First-principles data

crystal; system; functional; remark; harmonic frequency ω [cm⁻¹]; Morse-estimated fundamental ν01 [cm⁻¹]; harmonic frequency with H replaced by D [cm⁻¹]
α-cristobalite SiO₂(101) slab bearing 4.9 single silanols (≡Si-OH) per square nanometer of surface; band of the O-H stretch of OH bonded to Hf and Si (one mode per cell) at the reacting site after the step O-H* + Hf(OiPr)4 → O-Hf(OiPr)3* + iPrOH, 1.6 nm² cell; r²SCAN+rVV10; "such values missed their lab check in r2SCAN+rVV10; the product may have lower forms"; 3704; 3513; 2697